At the GW (G0W0 from r²SCAN) level, Ca₂ScAgTe₄ (P2/m) shows a computed band gap of 1.36 eV.

According to HSE06, Hf₆FeNi (I4/mmm) has a computed band gap of 0.00 eV.

At the r2SCAN level, CdZnGe₂As₄ (I4̄) shows a computed band gap of 0.30 eV.

According to HSEsol, a (100) film of Rh2Ge (about 11 Å thick, with Co for the outermost Rh) has a computed band gap of 0.00 eV.

At the HISS level, the (110) surface of V₂Al₃ (P4/m) (d_slab = 8.5 Å) shows a computed band gap of 0.00 eV.

At the PBEsol+DMFT level, the (010) surface of MnZnF4 (P21/c) (7.2 Å film) (remark: not the ground state) shows a computed band gap of 5.58 eV.

According to r²SCAN+D3(BJ), MgAuSb (F4̄3m) has a computed band gap of 0.00 eV.

At the rev-vdW-DF2 level, ScGeBiTe4 (R3m) shows a computed band gap of 0.65 eV.